Computed values

Compound	Space group	System	Method	Remark	Result
Ni at the Σ3(111)[1-10] coherent twin boundary in fcc Al	-	substituting for Al, 7.24 solute atoms per nm²	PBEsol + Landauer transport	the same calculation in r2SCAN missed its lab check on pure metals' clean boundaries; the solute hardly binds there; the solute's site lies off the boundary plane; may not be converged	specific resistance added to the clean boundary's 0.312 fΩ m²; specific resistance 0.444 fΩ m²; mean electron reflection probability 39.5 %; Landauer conductance per area 0.8894 ×10¹⁵ S/m²
amorphous multicomponent oxide with In, Ga and Zn cations in a mole ratio of 1:4:1	-	O atom (bonded to 3 Ga; 3.80 Å from the defect) at an O vacancy holding two H (charge +2; as one H on metal and a hydroxyl; the missing O was bonded to 1 In, 1 Ga and 1 Zn; nearest metals Ga at 2.0 Å, In at 2.2 Å, Zn at 2.2 Å, Ga at 3.2 Å and Ga at 3.8 Å)	r2SCAN meta-GGA	not checked against measurements; a learned potential made the glass; without the cell's charged background, about 0.2 eV higher per unit of positive charge; with the core hole its sign may differ	initial-state O 1s binding-energy shift (relative to its element's mean in the defect-free film) 0.62 eV; initial-state O 1s binding-energy shift (relative to the same atom without the defect) 0.23 eV
silicon	-	selenium on a lattice site complexed with arsenic on a lattice site (Se_{Si}–As_{Si}), charge 0, spin 1/2, about C3v symmetry, nucleus: Se with 3 Si at 2.41 Å, part of the defect, 2.41 Å from the atom with the most spin	r2SCAN on HSE06 geometries	probably depends on the cell's size; the isotropic part lacks core polarization; in a test radical the isotropic part was over 25% off the all-electron value	isotropic ⁷⁷Se hyperfine coupling a 913 MHz; axial ⁷⁷Se hyperfine coupling b (A∥ = a + 2b) 14.8 MHz
m-HfO2(010) between Pt(111) electrodes	-	O atom (bonded to 1 Si at 1.68 Å and 2 Hf at 2.06 to 2.17 Å; bonded to the added Si; 3.9 Å into the monoclinic HfO2(010) from the electrode's outer plane) at Si on Hf's site (3.2 Å into the monoclinic HfO2(010) from the electrode's outer plane) in a stack	LAK ΔSCF on r2SCAN geometries	atoms' shifts narrowly missed their lab check; one small model of the interface; atoms move off their sites; the shift's zero is unsure by a few tenths of an eV	core-level O 1s binding-energy shift (relative to the mean line 3 to 5.5 Å from the metal in the monoclinic HfO2(010) without the defect) 0.68 eV
tetragonal Ru2Al3	I4/mmm	-	PBEsol on rescaled r2SCAN geometries	not checked against measurements	bulk ballistic conductance per area at 300 K (along [1-10]) 0.518 ×10¹⁵ S/m²
Cl2 adsorbed on bare Pt(111)	-	coverage 0.94 per nm², reacted: split into 2 × Cl (on Pt), 1 Cl-Cl bond opened	r2SCAN+rVV10	this method missed its lab check	reactive adsorption energy from the gas (negative if exothermic) -3.22 eV
Mo3Si	Pm-3n	Co migration by the vacancy mechanism, on Mo's site, paired with a vacancy of Mo	optB86b-vdW on r2SCAN geometries	not checked against measurements	solute-vacancy binding energy (positive if they attract) 0.24 eV
the reaction CoH(PF3)4* → CoH(PF3)3* + PF3* on Co/Si-terminated CoSi(100) precovered with 15.4 Si per nm²	-	1.56 nm² cell	RPBE//rev-vdW-DF2	this method puts whole depositions too far uphill; the layer is metastable	reaction energy (each species adsorbed separately) -0.01 eV